AgLiTa₂O₆ (Cmmm, #65), on the lattice of NaLiTa2O6 | PW91 | calculated electronic band gap 1.6 eV
Pb3Ge7C2 (Cm) | DFT-r2SCAN | formation energy per atom 0.6 eV atom⁻¹
lead zirconium oxide (Amm2, #38), -0.8% biaxial strain in the (001) plane | CHGNet 0.3.0+D3(BJ) (machine-learned potential) | E_strain 1.158 meV atom⁻¹ | average in-plane stress (σxx + σyy)/2 (tensile > 0) -1.491 GPa
hexagonal tungstic oxide (P6/mmm, #191), at 1.5 GPa | DFT (LDA) | harmonic mean of the directional hole effective masses 1.847 m0